Mo₄Cr₅ (110) in I4/mmm, No. 139, film 6.3 angstroms in thickness; HSEsol; theoretical electronic band gap 0.00 eV
Y2IrGe, (010) film, about 8 Å thick (on the ordered crystal's own axes), with Rh for the outermost Ir; hybrid DFT (HSE06); theoretical electronic band gap 0.00 eV
K₂Li₂SSe in P4mm, No. 99, point defect S_{Se}⁰, 24-site supercell, all Δμ = 0 relative to the elemental phases; DFT (LDA) (remark: doubtful: it includes the strain energy of another functional's geometry); formation energy -0.19 eV
Ba₄Cu₄Co₂O₄SeS₃ in Amm2, No. 38; DFT (PBEsol); magnetic moment 0.21 Bohr magnetons per atom
RuB₂, film, in (100) orientation,, approx. thickness 10 Å, Ir instead of the outermost Ru; r2SCAN+rVV10; electronic DOS in a window of about ±0.2 eV centered on the Fermi energy 0.241 states/eV per atom
RhCo₄Ga₅ in P4/mmm, No. 123, point defect V_{Co}⁰ (next to 6 Co and 8 Ga), calculated in a cell of 40 atoms; DFT (r2SCAN) (remark: doubtful); net spin magnetisation per cell 7.182 Bohr magnetons
ZrCoGe (001) in P4/nmm, No. 129, film 19.2 angstroms in thickness; TM (remark: doubtful: it includes the strain energy of another functional's geometry); specific surface energy 1.70 J m-2
L12 PtNi3 in Pm-3m, (311) surface, 5.4 Å film; hybrid DFT (HSE06) (remark: doubtful); workfunction 4.47 eV